r2SCAN run on LiIn5Se8 [F-43m] finished: crystallographic density Dx = 5.513 g cm⁻³, average nearest-neighbor distance = 2.626 Å, unit-cell edge length a = 11.35 Å, average distance from the Li site to its 4 nearest neighbors = 2.550 Å
PET-OMat-S (machine-learned potential) run on Mg₄S₂TeSe [P4̄m2, No. 115] finished: cell volume per atom = 26.6 Å³ per atom